First-principles data

r2SCAN+D4 predicts that actinium(III) bromide [P6_3/m, hexagonal] has a lowest optical phonon at the zone centre (negative if imaginary) of 58.79 cm⁻¹, a mean electronic relative permittivity of 3.758, a long-wavelength refractive index (mean over directions) of 1.939 and a birefringence (extraordinary less ordinary index) of 0.069. r2SCAN meta-GGA gives ordered Si0.5Ge0.25Sn0.25 [R3m, rhombohedral] (+0.8% uniaxial strain along [1-100]) (remark: doubtful: differences from other cells or methods may come from unequal k-meshes, smearings or other settings) a lowest optical phonon at the zone centre (negative if imaginary) of 65.10 cm⁻¹. r2SCAN+rVV10 predicts that Hg2Sn [Fm-3m] has a lowest optical phonon at the zone centre (negative if imaginary) of 61.85 cm⁻¹. PET-OMAD-S+D3(BJ) (machine-learned potential) predicts that ordered Mg0.25Cd0.5Zn0.25Te [I-4, tetragonal] has a lowest optical phonon at the zone centre (negative if imaginary) of 36.52 cm⁻¹. DFT-LDA predicts that zinc-blende AlP [F-43m] (-4.5% uniaxial strain along [110]) has a lowest optical phonon at the zone centre (negative if imaginary) of 449.1 cm⁻¹. revPBE+D3(BJ) gives CdI2-type stannic selenide a lowest optical phonon at the zone centre (negative if imaginary) of 134.6 cm⁻¹. PET-OMat-S (machine-learned potential) predicts that LiAg2 [P6/mmm] has a lowest optical phonon at the zone centre (negative if imaginary) of -53.51 cm⁻¹. DFT (PBEsol) predicts that ordered In0.5Ga0.5AlO3 [R3, rhombohedral] has a lowest optical phonon at the zone centre (negative if imaginary) of 164.4 cm⁻¹. DFT (PBEsol) gives ordered Sn0.5Ge0.5S [P4/mmm, tetragonal] a lowest optical phonon at the zone centre (negative if imaginary) of -151.4 cm⁻¹. CHGNet 0.3.0 (machine-learned potential) gives WHf2SiO8 [P2, monoclinic] a lowest optical phonon at the zone centre (negative if imaginary) of 78.62 cm⁻¹. PBE+D3(BJ) predicts that ordered InOCl0.5Br0.5 [Pmm2, orthorhombic] has a lowest optical phonon at the zone centre (negative if imaginary) of 51.90 cm⁻¹ and a mean electronic relative permittivity of 3.947. DFT (PBEsol) gives rocksalt ytterbium(II) selenide (+1% biaxial strain in the (001) plane) a lowest optical phonon at the zone centre (negative if imaginary) of 127.6 cm⁻¹, a mean electronic relative permittivity of 6.083, a long-wavelength refractive index (mean over directions) of 2.466 and a birefringence (extraordinary less ordinary index) of 0.008.